[PET-OMat-S (machine-learned potential)] Al3BP3N [Pmm2]: enthalpy of formation = -0.42 eV/atom
[PBEsol] lutetium rhodium boride (LuRh3B2) [P6/mmm]: enthalpy of formation = -0.73 eV/atom
[PBEsol+D3] Sr4O3F2 [C2/m]: enthalpy of formation = -3.43 eV/atom
[PBEsol] NaTlTe2 [P-4m2]: enthalpy of formation = -0.31 eV/atom
[PBEsol] zirconium ruthenium vanadium nitride (Zr2RuVN4) [P3m1]: enthalpy of formation = -0.90 eV/atom
[optB88-vdW] Lu2Li2STe3 [C2] (remark: doubtful: it includes the strain energy of another functional's geometry): enthalpy of formation = -1.27 eV/atom
[PBEsol] MnMoAl intermetallic [P4/nmm]: enthalpy of formation = -0.11 eV/atom
[optB88-vdW] Al5P4As [Imm2] (remark: doubtful: it includes the strain energy of another functional's geometry): enthalpy of formation = -0.71 eV/atom
[r2SCAN] barium strontium tin sulfide (BaSrSnS4) [Ama2]: enthalpy of formation = -1.68 eV/atom
[rVV10] Mn2Co4In3Ga3 intermetallic [I4/mmm] (remark: doubtful: it includes the strain energy of another functional's geometry): enthalpy of formation = 0.11 eV/atom
[r2SCAN] AuSnBi intermetallic [F-43m]: enthalpy of formation = 0.02 eV/atom
[r²SCAN+D3(BJ)-ATM] Ca2GaAl [Cmcm]: enthalpy of formation = -0.42 eV/atom
[PET-MAD-S 1.6 (machine-learned potential)] ScGeTe [P4/nmm]: enthalpy of formation = -0.91 eV/atom
[RPA@r²SCAN] MnFe2Rh intermetallic [I4/mmm] (remark: doubtful: it includes the strain energy of another functional's geometry): enthalpy of formation = 0.13 eV/atom
[r2SCAN] zinc tin phosphide (ZnSnP2) [R3m]: enthalpy of formation = -0.22 eV/atom; vs experiment: ZnSnP2 (I-42d): formation enthalpy -86.6 kJ/mol
[rVV10] HfTiNbGa [P4mm] (remark: doubtful: it includes the strain energy of another functional's geometry): enthalpy of formation = -0.22 eV/atom
[SevenNet-l3i5 (machine-learned potential)] Ti6W3NiPd2 intermetallic [Immm]: enthalpy of formation = -0.34 eV/atom
[PET-OMat-S (machine-learned potential)] lanthanum nickel germanide (La2Ni3Ge) [R-3m]: enthalpy of formation = -0.39 eV/atom
[LDA] Nb2Ru3In intermetallic [P4/mmm] (remark: doubtful: it includes the strain energy of another functional's geometry): enthalpy of formation = -0.20 eV/atom
[PET-MAD-S 1.6 (machine-learned potential)] NaLiTiF6 [P312]: enthalpy of formation = -3.49 eV/atom
[LDA] Ti4AuCu intermetallic [P4/mmm] (remark: doubtful: it includes the strain energy of another functional's geometry): enthalpy of formation = -0.24 eV/atom
[r2SCAN] strontium gold silicide (Sr2Au3Si) [R-3m]: enthalpy of formation = -0.55 eV/atom
[r²SCAN+rVV10] CsTlO2 [R3m] (remark: doubtful: it includes the strain energy of another functional's geometry): enthalpy of formation = -1.14 eV/atom
[MACE-MPA-0+D3(BJ) (machine-learned potential)] In2Si2O7 [P2_1/c]: enthalpy of formation = -2.47 eV/atom